{"compound": "W2V2Se3Te5", "space_group": "P3m1", "system": "spins ferromagnetic", "method": "DFT-PBEsol", "density of states within about 0.4 eV of the Fermi energy [states/eV per atom]": 0.387, "spin polarization near the Fermi level [%]": -22.26, "highest spin moment of any atom [μB]": 0.759}
{"compound": "ordered ZrBr2.5Cl1.5", "space_group": "#1", "method": "PBE+D3(BJ)", "d_max from Cl to its first coordination shell [Å]": 2.680}
{"compound": "AgF2HLi2", "space_group": "#164", "system": "-3% biaxial strain in the (0001) plane", "method": "DFT-PBEsol", "unit-cell parameter a [Å]": 2.818, "c [Å]": 8.265, "volumetric mass density [g/cc]": 4.695, "mean NN distance [Å]": 2.052, "shortest H nearest-neighbour distance [Å]": 2.015, "d_max from H to its first coordination shell [Å]": 2.015}
{"compound": "Li4ZrCO6", "space_group": "C2", "method": "r2SCAN+rVV10", "atomic volume [Å³/atom]": 10.7}
{"compound": "PbZrO2Se", "space_group": "P4/mmm", "system": "at 3 GPa", "method": "PBE0", "computed band gap [eV]": 2.12}
{"compound": "ordered Sc0.5Al0.5N", "space_group": "#166", "system": "-1% biaxial strain in the (11-20) plane", "method": "vdW-DF-cx", "remark": "doubtful", "CBM effective mass [m0]": 0.35}
{"compound": "AlAsBi3Ga2In", "space_group": "#8", "system": "+2% uniaxial strain along [010]", "method": "DFT-PBEsol", "atomic volume [Å³/atom]": 31.0}
{"compound": "AlIn2N4Y", "space_group": "#139", "method": "DFT-PBEsol", "remark": "doubtful: the gap is so narrow that the bands may be inverted", "mh* (harmonic average over directions) [m0]": 0.524}